Computed values

When the band of the symmetric Ru-O stretch of O bonded to Al and three Ru (one mode per cell) at the reacting site after the step AlMe3 → AlMe2* + Me* on Ru(0001) surface with a (2×2) overlayer of O in hcp hollows at 0.25 ML coverage (1.0 nm² cell) is calculated with r2SCAN+rVV10 (remark: not checked against measurements; the product may have lower forms), the out-of-plane IR intensity per cell is 0.7 km/mol.

We ran r²SCAN on an O atom (bonded to 3 Ga; 3.42 Å from the defect) at interstitial H (charge -1; as a hydroxyl; nearest metals In at 2.5 Å, Ga at 2.6 Å, Ga at 2.6 Å, In at 3.0 Å and Ga at 3.2 Å) in amorphous indium gallium oxide with an atomic In:Ga ratio of 1:5 (remark: such values missed their lab check; a learned potential made the glass; metals trap two of the electrons, and in HSE06 such forms are almost never as stable as charge +1) and found that its ¹⁷O quadrupole coupling constant (C_Q) is 5.50 MHz and its EFG asymmetry parameter η is 0.54.

When HCOOH* → HCO* + OH* on Mo(321) precovered with 5.4 I atoms/nm² (1.11 nm² cell) is calculated with optB88-vdW//rev-vdW-DF2 (remark: not checked against measurements; the layer rearranges into a higher form than its reference, and a lower one may exist), the surface reaction energy ΔE, each adsorbate in its own cell is -1.54 eV.

When the reaction CH3F* → CH3* + F* on Si/Ti-terminated C54-TiSi2(131) (axes a < b < c) is calculated with rev-vdW-DF2 (remark: this method missed its lab check; a structure isn't fully relaxed), the E$_a$ from the adsorbed reactant is 0.51 eV and the energy of the activated complex relative to the reactant in the gas phase is -0.29 eV.

We ran HSE06-D3(BJ)//r2SCAN+rVV10 on the reaction O-H* + TaF5 → O-TaF4* + HF (first ligand exchange) on hydroxylated α-Al$_2$O$_3$(0001), with 15.3 bridging OH per nm² (1.37 nm² cell) (remark: not checked against measurements) and found that its overall reaction energy ΔE (isolated reactants → isolated products) is -1.70 eV, its ΔE$_{rxn}$ from separated reactants to products still adsorbed on the surface is -2.38 eV and its desorption energy of the gas-phase product is 0.68 eV.

We ran PBEsol on rescaled r2SCAN geometries on interstitial Cl in Hf (space group P63/mmc) (under 1 bar each of HCl and H2, if no compound forms) (remark: not checked against measurements) and found that its base-10 logarithm of the solid solubility of chlorine at 100 °C in atoms per matrix atom is -8.3, its base-10 logarithm of the solid solubility of chlorine at 400 °C in atoms per matrix atom is -7.0 and its base-10 logarithm of the solid solubility of chlorine at 800 °C in atoms per matrix atom is -6.3.

We ran r2SCAN on r2SCAN+rVV10 geometries on a surface Al atom (bonded to 3 N, and to N of the adsorbate; level with the adsorbate-free surface's top heavy atom) beside reacted SiH3(NMe2) (split into C2H8NSi (on Al and N) and H (on Al)) on clean AlN(10$\bar{1}$0) surface (coverage 1.08 per nm²) (remark: other products may be lower) and found that its Al Bader charge (ground state) is 2.39 e and its final-state Bader charge of Al, including the core-hole charge is 2.68 e.

When the reaction O-SiH2(NHtBu)* + iPrOH → O-SiH2(OiPr)* + tBuNH2 (co-reactant's ligand exchange; following O-H* + SiH2(NHtBu)2 → O-SiH2(NHtBu)* + tBuNH2; the grafted Si is bonded to one O of the surface) on α-cristobalite SiO$_2$(101) with a single-silanol surface concentration of 4.9 × 10¹⁴ cm⁻² (1.63 nm² cell) is calculated with r2SCAN+rVV10 (remark: not checked against measurements), the energy change on reactant adsorption (adsorbed minus separated) is -0.92 eV, the overall reaction energy ΔE (isolated reactants → isolated products) is -0.18 eV and the E(separated products) − E(separated reactants) at the best site found is -0.34 eV.